Calculated properties

ZrSi2-type HfSi2
functional: HSE12
computed bandgap energy: 0.00 eV
experiment: band gap = 0 eV (metallic, no gap)

LuAcNa2Te4 (P2/m)
functional: rMS-RPBEl
average volume per atom: 35.0 Å^3/atom